Zr2V2C3 (C2/m, no. 12), neutral C monovacancy, Wyckoff position 2a at (0, 0, 0), C-rich limit; r²SCAN; formation energy: 2.32 eV
NbCoP (Pnma, no. 62), neutral Co monovacancy, Co-rich; r²SCAN; formation energy: 0.87 eV
Li2CdPb (Fm-3m, no. 225), neutral Cd monovacancy, Cd-rich; r²SCAN; formation energy: 0.50 eV
Ta2S (Pbcm, no. 57), neutral Ta monovacancy, Wyckoff position 8e at (0.1, 0.6, 0.59), Ta-rich limit; r²SCAN; formation energy: 2.62 eV
Ba5Ta2O9(O2) (C2/c, no. 15), neutral Ba monovacancy, 8f (0.01, 0.16, 0.48), under barium-rich growth conditions; r²SCAN; formation energy: 6.24 eV
Heusler Co2ZrSn (Fm-3m), neutral Zr vacancy, Zr-rich; r²SCAN (remark: ends as Co on Zr's site beside a vacancy of Co); formation energy: 3.32 eV
La3Pt4 (R-3), neutral La vacancy, La-rich; r²SCAN; formation energy: 3.82 eV
ordered ZnTe0.5Se0.5 (I-42d, no. 122), neutral Te monovacancy, Te-rich; r2SCAN+rVV10; formation energy: 3.46 eV
Mn3CoAl4 (P4/mmm, no. 123), neutral Al monovacancy, Wyckoff position 2h (0.5, 0.5, 0.39), in the Al-rich limit; r²SCAN (remark: ends as Co on Al's site beside a vacancy of Co); formation energy: 2.27 eV
LiNbO3-type ZnTiO3 (R3c), neutral Zn vacancy, Zn-rich; r²SCAN; formation energy: 5.88 eV
α-TiO, neutral O monovacancy, O-rich chemical potentials, position 4i, (x, y, z) = (0.18, 0, 0.32); r2SCAN+U; formation energy: 6.41 eV
KLi2As (Pmmn), neutral Li vacancy, Li-rich; r²SCAN; formation energy: 1.63 eV
Y2PtSi3 (P6/mmm, no. 191), neutral Pt monovacancy, Pt-rich; r²SCAN; formation energy: 3.14 eV
LaPt2Si2 (P4/nmm, no. 129), neutral Si monovacancy, Wyckoff position 2b (0.75, 0.25, 0.5), in the Si-rich limit; r²SCAN; formation energy: 1.61 eV
Fe2V4O13 (P21/c, no. 14), neutral O monovacancy, Wyckoff position 4e at (0.14, 0.14, 0.41), O-rich limit; r2SCAN+U; formation energy: 3.07 eV
ordered Mg0.5Cd0.5S (R3m, no. 160), neutral S monovacancy, Wyckoff position 3a at (0, 0, 0.88), S-rich limit; r²SCAN; formation energy: 2.97 eV
Ba3BPS7 (Pnma, no. 62), neutral B monovacancy, B-rich; r2SCAN+rVV10; formation energy: 3.08 eV
Ti3Pt5 (Ibam, no. 72), neutral Ti monovacancy, Wyckoff position 4a at (0, 0, 0.25), Ti-rich limit; r²SCAN; formation energy: 3.08 eV
β-ZnP2, neutral P monovacancy, Wyckoff position 4e at (0.08, 0.74, 0.89), P-rich limit; r²SCAN; formation energy: 2.65 eV
NiCo4VS8 (R3m, no. 160), neutral S monovacancy, Wyckoff position 9b (0.18, 0.82, 0.2), in the S-rich limit; r²SCAN; formation energy: 2.61 eV
VO2 (Pmma), neutral O vacancy, site 2e at 0.25 0 0.95, O-rich; r2SCAN+U; formation energy: 3.13 eV
ZnPt3O6 (Cmmm, no. 65), neutral O monovacancy, 8p, frac. coords. (0.21, 0.37, 0), O-rich chemical potentials; r²SCAN; formation energy: 2.52 eV
ordered GeSe0.5S0.5 (Pmc21, no. 26), neutral Se monovacancy, Se-rich; r2SCAN+rVV10; formation energy: 2.37 eV
Bi3O2S3 (I4/mmm), neutral S vacancy, site 4e at 0 0 0.48, S-rich; r2SCAN+rVV10; formation energy: 0.74 eV
CoRu (Pmma, no. 51), neutral Ru monovacancy, Ru-rich; r²SCAN; formation energy: 1.99 eV
MgCd2O3 (Cmc21, no. 36), neutral Cd monovacancy, Cd-rich; r²SCAN; formation energy: 5.75 eV
Mg6NiO8 (Fm-3m), neutral O vacancy, site 24e at 0.23 0 0, O-rich; r2SCAN+U (remark: may be in an excited spin state); formation energy: 3.66 eV
MgGa2SiN4 (I-42m), neutral Mg vacancy, Mg-rich; r²SCAN; formation energy: 6.57 eV
ordered Mg0.5Zn0.5Ag (Fm-3m, no. 225), neutral Mg monovacancy, Mg-rich; r²SCAN; formation energy: 0.48 eV
SrCaMgAs2 (Cmc21), neutral Mg vacancy, Mg-rich; r2SCAN+rVV10; formation energy: 3.02 eV
hexagonal FeGe (P6/mmm, no. 191), neutral Fe monovacancy, Fe-rich; r²SCAN; formation energy: 0.83 eV
BaZrO3 (I4/mcm), neutral Ba vacancy, Ba-rich; r²SCAN; formation energy: 9.39 eV